Calculated properties

A Te-for-I substitution (TeI) in PbBrI (space group No. 166) (1/8 substitution) was studied in LAK, where its net magnetic moment of the simulation cell (spin only) equals 1 μ_B and its largest local spin magnetic moment μ_spin equals 0.292 μ_B.

Within LDA, an I-for-S substitution (IS) (site 2 of 2) in SiS2 (space group No. 14) (1/24 substitution) is found to have a net magnetic moment of the simulation cell (spin only) of 1 μ_B and a largest local spin magnetic moment μ_spin of 0.409 μ_B.

Within PBEsol+U, a Ti-for-Lu substitution (TiLu) in LiLuC2O6 (space group No. 148) (1/4 substitution) is found to have a net magnetic moment of the simulation cell (spin only) of 1 μ_B and a largest local spin magnetic moment μ_spin of 0.940 μ_B.

Within PBEsol+SOC, Mn substituting for Si (site 1 of 2) in alpha-Si3N4 (space group P31c) (1 in 24) is found to have a net magnetic moment of the simulation cell (spin only) of 2.999 μ_B, a largest local spin magnetic moment μ_spin of 2.603 μ_B and a largest orbital moment magnitude on any atom of 0.026 μ_B.

Within MGGAC, a neutral As interstitial in half-Heusler LiZnAs (space group F-43m) (48-atom cell) is found to have a net magnetic moment of the simulation cell (spin only) of 1 μ_B and a largest local spin magnetic moment μ_spin of 0.184 μ_B.

A Pt-for-Ni substitution (PtNi) (next to 6 Au and 6 Ni) in Ni7Au2 (space group No. 162) (1/21 substitution) was studied in GGA-PBEsol (remark: doubtful), where its net magnetic moment of the simulation cell (spin only) equals 12.3 μ_B.

A F-for-O substitution (FO) (next to 1 Si) in HfTi2SiO8 (space group No. 3) (1/16 substitution) was studied in r²SCAN, where its net magnetic moment of the simulation cell (spin only) equals 1 μ_B and its largest local spin magnetic moment μ_spin equals 0.549 μ_B.

Within HLE17, a W-for-Sb substitution (WSb) in Ca2BiSbO6 (space group No. 148) (1/4 substitution) is found to have a net magnetic moment of the simulation cell (spin only) of 1.009 μ_B and a largest local spin magnetic moment μ_spin of 0.745 μ_B.

Within GGA-PBEsol, neutral He in an interstitial position (He_i) in Cs2LiMnH6 (space group No. 147) (30-site supercell) is found to have a net magnetic moment of the simulation cell (spin only) of 6 μ_B and a largest local spin magnetic moment μ_spin of 2.048 μ_B.

Neutral antisite Sr on the Si sublattice (SrSi) in cubic perovskite SrSiO3 (40-site supercell) was studied in SOGGA (remark: doubtful: the moment doesn't fit the electron count, so bands are partly filled on this k-mesh), where its net magnetic moment of the simulation cell (spin only) equals 1.302 μ_B and its largest local spin magnetic moment μ_spin equals 0.064 μ_B.

Within PBEsol+D3(BJ), a Hg-for-Al substitution (HgAl) in sodalite-type Ca4Al6O13 (1/12 substitution) is found to have a net magnetic moment of the simulation cell (spin only) of 1 μ_B and a largest local spin magnetic moment μ_spin of 0.118 μ_B.

Bi substituting for Si in La3CuSiS7 (space group P63) (1 in 4) was studied in r²SCAN, where its net magnetic moment of the simulation cell (spin only) equals 1 μ_B and its largest local spin magnetic moment μ_spin equals 0.203 μ_B.